DFT results

## I41/a CaMoO4(112) on P-1 Ca2V2O7(101)
r2SCAN+rVV10 results
work of separation: 0.692 J/m²
shortest distance across: 2.34 Å
interface dipole: 0.938 eV